formula & space group & case & theory & surface energy [J/m2] \\
\hline
Ac5Pb3Ge & P63/mcm & (11-21) surface & DFT (r2SCAN) & 0.76 \\
orthorhombic CaGeN$_2$ & Pca2$_1$ & (010) facet & DFT (r2SCAN) & 0.92 \\
orthorhombic CaMnB$_4$ & Pbam & (110) facet & DFT (r2SCAN) & 2.49 \\
orthorhombic Pb$_4$Sn$_2$Sb$_2$O$_{13}$ & C222$_1$ & (100) facet & DFT (r2SCAN) & 1.00 \\